DFT results

We ran r2SCAN on an indium substitutional on titanium in anatase (TiO$_2$) and found that its distance from the In atom to its nearest neighbour, O (charge +2) is 2.03 Å, its displacement of the In atom from the lattice site (charge +2) is 0.03 Å, its distance from the In atom to its nearest neighbour, O (charge +1) is 2.04 Å, its displacement of the In atom from the lattice site (charge +1) is 0.12 Å, its distance from the In atom to its nearest neighbour, O (charge 0) is 2.06 Å and its displacement of the In atom from the lattice site (charge 0) is 0.02 Å.
When In on Al's site in rhombohedral LaAlO3 [R-3c] is calculated with r2SCAN, the distance from the In atom to its nearest neighbour, O (charge +1) is 2.05 Å, the displacement of the In atom from the lattice site (charge +1) is 0.02 Å, the distance from the In atom to its nearest neighbour, O (charge 0) is 2.06 Å and the displacement of the In atom from the lattice site (charge 0) is 0.00 Å.